Q: What does optB88-vdW give for K2NaBi (space group P6_3/mmc) (remark: doubtful: it includes the strain energy of another functional's geometry)?
A: The formation energy from the elements is -0.48 eV per atom.

Q: What does r²SCAN give for Y2InBiO7 (space group Ama2)?
A: The cell length a is 7.622 Å, the cell length b is 10.53 Å, the lattice constant c is 7.383 Å, the density ρ is 6.876 g cm⁻³ and the nearest-neighbor distance averaged over all atoms is 2.127 Å.

Q: What does HSE12 give for K2AgI2Br (space group Immm)?
A: The calculated smallest direct gap is 3.800 eV.

Task: estimate the LDA (VWN) result for PtNi3 (space group R-3m).
Answer: magnetic moment per atom 0.53 μ_B/atom
Experiment gives Ni0.75Pt0.25 (alloy) a saturation moment per atom of 0.44 μB.

Q: What does GGA-PBEsol give for BaSrHgAs2 (space group Cmc2_1)?
A: The volume is 29.3 Å^3/atom.

Q: What does DD-PBE0 give for GaAsO3 (space group R3m)?
A: The calculated band gap is 5.00 eV.

Task: estimate the HSE06+D3(BJ) result for Mo3S2SeTe3 (space group Cm) (P = 2 GPa).
Answer: calculated smallest direct gap 1.538 eV

Q: What does GGA-PBEsol give for Sr2SbBr (space group R-3m) (remark: doubtful)?
A: The average high-frequency dielectric constant is 6.983 and the mean long-wavelength refractive index is 2.643.

Task: estimate the r²SCAN result for NiLa3O (space group Pm-3m).
Answer: DOS within ~0.2 eV of EF 1.223 states/eV per atom

Task: estimate the HSE result for Ti2Si2TeSe (space group P4mm) (keeping the Zr2Si2TeSe lattice) (remark: doubtful: a control may not isolate what it is meant to, or may not be quite as described).
Answer: DOS within ~0.2 eV of EF 0.165 states/eV per atom

Task: estimate the GGA-PBEsol result for Ta2WCu (space group Fm-3m).
Answer: formation energy from the elements 0.12 eV per atom

Q: What does HSE06+D3 give for VAsO5 (space group P4/nmm) (remark: doubtful: two programs disagree under rVV10)?
A: The nearest-neighbor distance averaged over all atoms is 1.650 Å and the lattice constant c is 4.410 Å.

Q: What does r2SCAN+D3(BJ) give for SrH2S2 (space group P-3m1)?
A: The cell length a is 4.621 Å, the lattice constant c is 5.841 Å, the density ρ is 2.364 g cm⁻³, the nearest-neighbor distance averaged over all atoms is 1.673 Å and the average S nearest-neighbor distance is 1.341 Å.

Task: estimate the r²SCAN result for Ti6PdPt (space group Pm-3) ((110) plane strained biaxially by +2.25%, remaining dimensions unchanged).
Answer: DOS within ~0.2 eV of EF 1.272 states/eV per atom, strain energy per atom 16.35 meV per atom and avg. in-plane stress (+ = tension) 6.881 GPa

Q: What does r²SCAN give for Al4N3P (space group P3m1)?
A: The volume is 12.5 Å^3/atom.

Q: What does r²SCAN give for Rh2CuGa (space group Fm-3m)?
A: The bulk modulus K is 214 GPa.

Q: What does r2SCAN+rVV10 give for Rb2AgF5 (space group P4/mmm)?
A: The formation energy from the elements is -2.16 eV per atom.

Task: estimate the LDA+U result for Sc2ZnHfO6 (space group R3).
Answer: average electron effective mass 1.45 mₑ

Task: estimate the r²SCAN result for Cs2Ge2BrCl5 (space group Cm) (remark: without LO-TO splitting).
Answer: maximum zone-center phonon frequency (no LO-TO splitting) 321 cm-1

Task: estimate the r2SCAN+rVV10 result for Ti3Pt4 (space group I4/mmm).
Answer: formation energy from the elements -0.89 eV per atom

Task: estimate the GGA-PBEsol result for BaAl3Si (space group I4mm).
Answer: elastic stiffness coefficient c33 96.47 GPa, elastic stiffness coefficient c44 56.02 GPa, Drude plasma energy ħω_p averaged over directions 4.334 eV, free-carrier plasma energy in the ab plane 4.810 eV, intraband plasma frequency ωp (E ∥ c) 3.175 eV and ρ × λ (directional average) 18.34 10⁻¹⁶ Ω m²

Task: estimate the rVV10 result for HfTiSe2Te2 (space group P3m1) ((0001) biaxial strain, ε = +2%).
Answer: DOS within ~0.2 eV of EF 0.365 states/eV per atom, strain energy per atom 5.761 meV per atom and avg. in-plane stress (+ = tension) 1.748 GPa

Q: What does GGA-PBEsol give for V2Pd (space group Fmmm)?
A: The DOS within ~0.2 eV of EF is 1.026 states/eV per atom, the average Fermi velocity is 3.137 10⁵ m/s, the polycrystalline shear modulus in the Voigt-Reuss-Hill approximation is 59.85 GPa, the Hill-averaged Young's modulus is 164.2 GPa, the Drude plasma energy ħω_p averaged over directions is 4.991 eV and the ρ × λ (directional average) is 7.660 10⁻¹⁶ Ω m².

Q: What does GGA-PBEsol give for Ca2HgF6 (space group Immm) (remark: without LO-TO splitting)?
A: The maximum zone-center phonon frequency (no LO-TO splitting) is 367 cm-1.